Computed values

Compound & Space group & System & Theory & Remark & Result \\
\hline
Cd4Zn2S3Te3 & P3m1 & In substituting for Cd (site 2 of 4), 1 in 12 & HSE06 hybrid DFT & - & calculated largest energy gap near the Fermi level 0.399 eV; calculated HOMO-LUMO energy gap ΔE$_{HL}$ 0.000 eV \\
ZrTaMo$_{2}$S$_{8}$ & No. 25 & tungsten replacing molybdenum (site 1 of 2), 1 out of 4 & rev-vdW-DF2 & doubtful: it includes the strain energy of another functional's geometry & substitution energy E$_{sub}$ 0.08 eV \\
Hf$_{2}$Mo$_{3}$Si$_{4}$ & No. 14 & - & GGA-PBEsol & - & enthalpy of formation -0.72 eV/atom \\
BaSbAs$_{2}$ & No. 12 & neutral missing barium atom, vs. pure elements, 32 atoms/cell & HSE06 hybrid DFT & doubtful: it includes the strain energy of another functional's geometry & formation energy E$_{f}$ 4.21 eV \\
scandium monoxide & No. 194 & fluorine replacing oxygen, 1 out of 18 & r2SCAN meta-GGA & - & substitution energy E$_{sub}$ 2.06 eV \\
Mn$_{2}$Al$_{3}$Si$_{2}$ & No. 8 & - & HSE06 hybrid DFT & - & average DOS within approximately ±0.2 eV of the Fermi level 0.107 states/eV per atom; spin polarization P close to the Fermi level 1.48 %; maximum local spin moment 0.906 Bohr magnetons \\
Ca2CoNi3P4 & P-4m2 & neutral Ca-on-Co antisite, 40-atom cell, from the pure elements & SevenNet-0 (machine-learned potential) & - & formation energy E$_{f}$ 1.26 eV \\
ordered Pb$_{2}$SnS$_{1.5}$Se$_{1.5}$ & No. 8 & - & DFT-LDA & doubtful: it includes the strain energy of another functional's geometry & enthalpy of formation -0.50 eV/atom \\